With learned potential, on a structure that it relaxed and DFT didn't, we obtain for the (102) surface plane of Ru4SiP (space group No. 26) a ΔE_ads of N* (MLFF energy, MLFF-optimised geometry) of -0.46 eV, a ΔE_ads of O* (MLFF energy, MLFF-optimised geometry) of -0.24 eV and an E_ads(N) − E_ads(O) (MLIP relaxation and energies) of -0.22 eV.
Calculations on the (11-21) surface of YRh3B2 (space group P6/mmm) with PET-MAD, on a structure that it relaxed and DFT didn't yield a ΔE_ads of N* (MLFF energy, MLFF-optimised geometry) of -1.14 eV.
Calculations on the (10-11) surface plane of Rh3SmB2 (space group No. 191) with PET-MAD, on a structure that it relaxed and DFT didn't yield a ΔE_ads of N* (MLFF energy, MLFF-optimised geometry) of -1.80 eV.
Calculations on the (201) surface plane of InCo2Zr2 (space group No. 127) with PET-MAD, on a structure that it relaxed and DFT didn't yield a ΔE_ads of N* (MLFF energy, MLFF-optimised geometry) of -1.42 eV.
Calculations on the (11-21) surface plane of ReZrSi (space group No. 189) with learned potential, on a structure that it relaxed and DFT didn't yield a ΔE_ads of N* (MLFF energy, MLFF-optimised geometry) of -1.91 eV.
Calculations on the (001) surface plane of InRh2La2 (space group No. 127) with learned potential, on a structure that it relaxed and DFT didn't yield a ΔE_ads of N* (MLFF energy, MLFF-optimised geometry) of -1.56 eV.
Calculations on the (210) surface plane of IrMoP (space group No. 62) with PET-MAD, on a structure that it relaxed and DFT didn't yield a ΔE_ads of N* (MLFF energy, MLFF-optimised geometry) of -0.54 eV and an E_ads(N) − E_ads(O) (MLIP relaxation and energies) of 0.50 eV.
With PET-MAD, on a structure that it relaxed and DFT didn't, we obtain for the (10-11) surface of RhIrB2 (space group P-6m2) a ΔE_ads of N* (MLFF energy, MLFF-optimised geometry) of -1.06 eV, a ΔE_ads of O* (MLFF energy, MLFF-optimised geometry) of -1.28 eV and an E_ads(N) − E_ads(O) (MLIP relaxation and energies) of 0.23 eV.
With PET-MAD, on a structure that it relaxed and DFT didn't, we obtain for the (10-11) surface of ThRu3B2 (space group P6/mmm) a ΔE_ads of N* (MLFF energy, MLFF-optimised geometry) of -2.05 eV.
Calculations on the (201) surface of La2Pd2In (space group P4/mbm) with PET-MAD, on a structure that it relaxed and DFT didn't yield a ΔE_ads of N* (MLFF energy, MLFF-optimised geometry) of -0.98 eV.
Calculations on the (210) surface plane of RhZrAs (space group No. 62) with learned potential, on a structure that it relaxed and DFT didn't yield a ΔE_ads of N* (MLFF energy, MLFF-optimised geometry) of 0.14 eV.
With learned potential, on a structure that it relaxed and DFT didn't, we obtain for the (110) surface plane of Ru2CoDyB2 (space group No. 65) a ΔE_ads of N* (MLFF energy, MLFF-optimised geometry) of -1.18 eV.
Calculations on the (110) surface plane of Ru2NbEr (space group No. 225) with PET-MAD, on a structure that it relaxed and DFT didn't yield a ΔE_ads of N* (MLFF energy, MLFF-optimised geometry) of -1.21 eV.